Simulation summary

Q: What does r2SCAN give for an O atom (bonded to 2 Ga and 1 Zn; 2.49 Å from the defect) at an O vacancy (charge +2; the missing O was bonded to 2 Ga and 2 Zn; nearest metals Zn at 2.1 Å, Ga at 2.3 Å, Ga at 2.4 Å, Zn at 2.4 Å and Ga at 2.9 Å) in amorphous InGaZnO4 of low density (5.53 g/cm³) (remark: not checked against measurements; a learned potential made the glass; without the cell's charged background, about 0.2 eV higher per unit of positive charge; with the core hole its sign may differ)?
A: The initial-state O 1s core-level shift (CLS) from the mean O binding energy in the defect-free film is 1.05 eV and the initial-state contribution to the O 1s binding energy shift, referenced to the same atom with no defect present is 0.84 eV.